- LiPdH (P4/mmm), r2SCAN structure: GGA-PBEsol average Fermi velocity 9.84 ×10⁵ m/s
- Ca5Au3 (I4/mcm, no. 140), r2SCAN-optimized geometry: HSE average Fermi velocity 5.24 ×10⁵ m/s
- Ba (Cmcm), r2SCAN structure, axes a < c < b: r²SCAN (remark: the structure isn't fully relaxed; the lattice has imaginary phonons at 295 K in one or more functionals) average Fermi velocity 2.99 ×10⁵ m/s
- SrPt3Al2 (P6/mmm, no. 191), r2SCAN-optimized geometry: LAK average Fermi velocity 10.5 ×10⁵ m/s
- LiCaPb (P-6m2), r2SCAN structure: HSE average Fermi velocity 5.41 ×10⁵ m/s
- HfCuSi2 (P4/nmm), r2SCAN structure: r²SCAN average Fermi velocity 6.24 ×10⁵ m/s
- GeP3 (R-3m, no. 166), r2SCAN-optimized geometry: r²SCAN average Fermi velocity 8.53 ×10⁵ m/s
- Ti5Al2C3 (R-3m), r2SCAN structure: r²SCAN average Fermi velocity 4.64 ×10⁵ m/s
- Ni2VGa (Fm-3m), r2SCAN structure: r2SCAN + SOC (remark: the lattice has imaginary phonons at 295 K in one or more functionals) average Fermi velocity 2.94 ×10⁵ m/s
- RhBi2 (P-1), r2SCAN structure, axes a < b < c: r²SCAN (remark: without dispersion, so weakly bound layers or chains may lie too far apart) average Fermi velocity 5.08 ×10⁵ m/s
- NaSn2As2 (R-3m, no. 166), r2SCAN-optimized geometry: r2SCAN + SOC (remark: without dispersion, so weakly bound layers or chains may lie too far apart) average Fermi velocity 5.08 ×10⁵ m/s
- Ti5Ge3 (P63/mcm, no. 193), r2SCAN-optimized geometry: r2SCAN + SOC average Fermi velocity 2.71 ×10⁵ m/s
- Pd2In (Pnma), r2SCAN structure, axes b < a < c: HSE average Fermi velocity 8.68 ×10⁵ m/s
- CoBe12 (I4/mmm, no. 139), r2SCAN-optimized geometry: r²SCAN average Fermi velocity 5.92 ×10⁵ m/s
- LuPb3 (Pm-3m, no. 221), r2SCAN-optimized geometry: GGA-PBEsol average Fermi velocity 9.32 ×10⁵ m/s
- LuNi4As2 (P42/mnm), r2SCAN structure: r²SCAN average Fermi velocity 3.05 ×10⁵ m/s
- Pd2B (Pnnm, no. 58), r2SCAN-relaxed structure, c < a < b: r²SCAN average Fermi velocity 8.29 ×10⁵ m/s
- Cs5Cd2Tl11 (Amm2, no. 38), r2SCAN-relaxed structure, a < c < b: HSE average Fermi velocity 7.42 ×10⁵ m/s
- LaRuSi3 (I4mm, no. 107), r2SCAN-optimized geometry: GGA-PBEsol average Fermi velocity 5.95 ×10⁵ m/s
- L10 PtZn (P4/mmm), r2SCAN structure: GGA-PBEsol average Fermi velocity 12.0 ×10⁵ m/s
- LuTl3 (Pm-3m, no. 221), r2SCAN-optimized geometry: HSE average Fermi velocity 11.6 ×10⁵ m/s
- YMgGa (P-62m, no. 189), r2SCAN-optimized geometry: r2SCAN + SOC average Fermi velocity 4.50 ×10⁵ m/s
- NaLuPd6O8 (Pm-3, no. 200), r2SCAN-optimized geometry: r2SCAN + SOC (remark: it has a gap, or nearly one, in some functional, so may be no metal) average Fermi velocity 1.83 ×10⁵ m/s
- W (Im-3m, no. 229), r2SCAN-optimized geometry: r2SCAN + SOC average Fermi velocity 9.68 ×10⁵ m/s
- Rh3Ga5 (P-1, no. 2), r2SCAN-relaxed structure, a < b < c: r2SCAN + SOC average Fermi velocity 3.28 ×10⁵ m/s
- La3InC (Pm-3m), r2SCAN structure: r2SCAN + SOC average Fermi velocity 3.11 ×10⁵ m/s
- KB6 (Pm-3m), r2SCAN structure: GGA-PBEsol average Fermi velocity 6.86 ×10⁵ m/s
- Ta2Co (I4/mcm, no. 140), r2SCAN-optimized geometry: HSE average Fermi velocity 3.84 ×10⁵ m/s
- NbReSi (P-62m), r2SCAN structure: LAK average Fermi velocity 3.11 ×10⁵ m/s
- Rh2MoO6 (P42/mnm, no. 136), r2SCAN-optimized geometry: LAK (remark: it has a gap, or nearly one, in some functional, so may be no metal) average Fermi velocity 1.61 ×10⁵ m/s
- γ-MoC (P-6m2), r2SCAN structure: HSE average Fermi velocity 6.58 ×10⁵ m/s
- Hf2S (P63/mmc, no. 194), r2SCAN-optimized geometry: HSE average Fermi velocity 5.51 ×10⁵ m/s